DFT results

compound; symmetry; system; theory; remark; result
Au5Ag6Cu; Immm; -; rev-vdW-DF2; doubtful: it includes the strain energy of another functional's geometry; energy of formation 0.0 eV/atom
Ti5Rh; P4/mmm; Mn replacing Ti (next to 1 Rh and 12 Ti), 1 in 20; DFT-r2SCAN; -; "lattice constant a 3.112 Å; lattice constant c 9.827 Å; mean distance from the doped site to its 13 nearest neighbours 2.790 Å; change in volume per atom -2.878 %"
CdSn3O4; P21/m; F replacing O (site 1 of 4), 1 in 16; DFT (LDA); doubtful: it includes the strain energy of another functional's geometry; substitution energy -1.4 eV
V7Ru; Im-3m; -; DFT-r2SCAN; -; lattice constant a 5.951 Å